Computed values

- ordered CdSn₀.₅Ge₀.₅P₂ (space group I4̄, tetragonal): r2SCAN+rVV10 atomic volume 23.7 A^3/atom
- parkerite-type Bi₂Rh₃S₂: DFT-r2SCAN atomic volume 20.1 A^3/atom
- CaCdSSe (space group P3m1, trigonal): r2SCAN+rVV10 atomic volume 27.9 A^3/atom
- CuGaMg₂S₄ (space group I4̄2m, tetragonal): DFT-r2SCAN atomic volume 20.6 A^3/atom
- SrCu2As2 (space group I4/mmm): DFT-r2SCAN atomic volume 18.9 A^3/atom
- C₂PbTi₃ (space group P6₃/mmc, hexagonal): DFT-r2SCAN atomic volume 13.7 A^3/atom
- Ca₃Se₄Sn (space group R3̄m, rhombohedral): DFT-r2SCAN atomic volume 26.6 A^3/atom
- Janus SnSeS (space group P3m1): r2SCAN+rVV10 atomic volume 24.7 A^3/atom